DFT results

tetragonal Cs3Ca2Cl6 [#139] by r2SCAN+rVV10 => electron density-of-states effective mass 4.3 mₑ, electron effective density of states (Nc) at room temperature 2.2e+20 per cm³, splitting between the lowest CB and the next like-spin CB 0.30 eV, effective mass of holes 19 mₑ, DOS effective mass m*_DOS (holes) 9.7 mₑ, hole effective density of states (Nv) at room temperature 7.6e+20 per cm³
Fr3BiF7 [Cm] by r²SCAN => electron density-of-states effective mass 4.7 mₑ, electron effective density of states (Nc) at room temperature 2.6e+20 per cm³, effective mass of holes 9.2 mₑ, DOS effective mass m*_DOS (holes) 11 mₑ, hole effective density of states (Nv) at room temperature 8.6e+20 per cm³